Q: What does r2SCAN give for the Mössbauer signal from 193Ir nuclei in orthorhombic vanadium iridium phosphide (VIrP) (space group Pnma, #62)?
A: The Ir isomer shift relative to Ir metal is -0.29 mm/s.

Task: estimate the r2SCAN result for the 193Ir Mössbauer spectrum of IrPtIn2 (space group P4/mmm).
Answer: Ir isomer shift relative to Ir metal -1.23 mm/s

Task: estimate the r2SCAN result for the 193Ir Mössbauer spectrum of CrIr2Zn2 (space group I4/mmm).
Answer: Ir isomer shift relative to Ir metal 0.01 mm/s

Task: estimate the r2SCAN result for the Mössbauer signal from 193Ir nuclei in cubic intermetallic HfNbMoIr (space group F-43m, #216).
Answer: Ir isomer shift relative to Ir metal 1.33 mm/s and quadrupole splitting (QS) at the Ir site 0.00 mm/s

Q: What does r2SCAN give for the Mössbauer signal from 193Ir nuclei in orthorhombic rhodium iridium germanide (RhIrGe₂) (space group Pmn2₁, #31)?
A: The Ir isomer shift relative to Ir metal is -0.57 mm/s.

Q: What does r2SCAN give for the 193Ir Mössbauer spectrum of Y3Mg3Ir2Al (space group P-62m)?
A: The Ir isomer shift relative to Ir metal is 1.87 mm/s.

Task: estimate the r2SCAN result for the Mössbauer signal from 193Ir nuclei in tetragonal yttrium ruthenium iridium carbide (YRu₂IrC) (space group P4/mmm, #123).
Answer: Ir isomer shift relative to Ir metal 0.05 mm/s

Task: estimate the r2SCAN result for the Mössbauer signal from 193Ir nuclei in tetragonal Ti₂Ni₂Ir₂GaAl (space group P-4m2, #115).
Answer: Ir isomer shift relative to Ir metal 0.85 mm/s

Task: estimate the r2SCAN result for the Mössbauer signal from 193Ir nuclei in triclinic hafnium iridium nitride (Hf₆IrN) (space group P-1, #2).
Answer: Ir isomer shift relative to Ir metal 1.87 mm/s

Task: estimate the r2SCAN+rVV10 result for the Mössbauer signal from 193Ir nuclei in monoclinic indium iridium selenide (InIrSe₃) (space group C2/m, #12).
Answer: Ir isomer shift relative to Ir metal -0.94 mm/s

Q: What does r2SCAN give for the Mössbauer signal from 193Ir nuclei in monoclinic intermetallic Mg₈Ir₂In (space group C2/m, #12)?
A: The Ir isomer shift relative to Ir metal is 1.32 mm/s.

Q: What does r2SCAN give for the Mössbauer signal from 193Ir nuclei in orthorhombic intermetallic Y₂RuIrZn (space group Imm2, #44)?
A: The Ir isomer shift relative to Ir metal is 1.87 mm/s.

Q: What does r2SCAN give for the Mössbauer signal from 193Ir nuclei in trigonal barium iridium vanadium oxide (BaIrV₂O₈) (space group P-3, #147)?
A: The Ir isomer shift relative to Ir metal is -0.86 mm/s.

Q: What does r2SCAN give for the 193Ir Mössbauer spectrum of Li7IrO6 (space group R3)?
A: The Ir isomer shift relative to Ir metal is -0.03 mm/s.

Task: estimate the r2SCAN result for the Mössbauer signal from 193Ir nuclei in monoclinic strontium iridium tantalum oxide (Sr₂IrTaO₆) (space group C2/m, #12).
Answer: Ir isomer shift relative to Ir metal -2.13 mm/s

Q: What does r2SCAN give for the Mössbauer signal from 193Ir nuclei in orthorhombic intermetallic La₂Mg₄CoIr (space group Amm2, #38)?
A: The Ir isomer shift relative to Ir metal is 1.82 mm/s.

Task: estimate the r2SCAN result for the Mössbauer signal from 193Ir nuclei in monoclinic lanthanum iridium germanide (La₃Ir₂Ge₄) (space group C2/m, #12).
Answer: Ir isomer shift relative to Ir metal -0.19 mm/s

Q: What does r2SCAN give for the Mössbauer signal from 193Ir nuclei in monoclinic intermetallic HfIr (space group P2₁/m, #11)?
A: The Ir isomer shift relative to Ir metal is 1.40 mm/s.

Task: estimate the r2SCAN result for the 193Ir Mössbauer spectrum of Zr3Co2Ir (space group Cmmm).
Answer: Ir isomer shift relative to Ir metal 1.96 mm/s

Q: What does r2SCAN give for the 193Ir Mössbauer spectrum of ZrIr (space group Pm-3m)?
A: The Ir isomer shift relative to Ir metal is 1.56 mm/s and the quadrupole splitting (QS) at the Ir site is 0.00 mm/s.

Task: estimate the r2SCAN result for the Mössbauer signal from 193Ir nuclei in monoclinic intermetallic Y₄CoIr (space group C2/c, #15).
Answer: Ir isomer shift relative to Ir metal 2.53 mm/s

Task: estimate the r2SCAN result for the 193Ir Mössbauer spectrum of YIrP (space group P63/mmc).
Answer: Ir isomer shift relative to Ir metal 0.73 mm/s

Q: What does r2SCAN give for the Mössbauer signal from 193Ir nuclei in cubic intermetallic YScIrPd (space group F-43m, #216)?
A: The Ir isomer shift relative to Ir metal is 2.01 mm/s and the quadrupole splitting (QS) at the Ir site is 0.00 mm/s.

Task: estimate the r2SCAN+rVV10 result for the Mössbauer signal from 193Ir nuclei in triclinic iridium selenide (IrSe₂) (space group P-1, #2).
Answer: Ir isomer shift relative to Ir metal -0.39 mm/s